DFT results

crystal & symmetry & method & remark & energy of mixing from Ca3SiO and Ca3SnO in the Pnma structure [meV/atom] \\
\hline
SnCa6SiO2 & I4/mmm & HSE & doubtful: it includes the strain energy of another functional's geometry & 11.38 \\
Ca12SnSi3O4 & Pm & r²SCAN & doubtful: the cell and its end members may not have kept one structure & 4.762 \\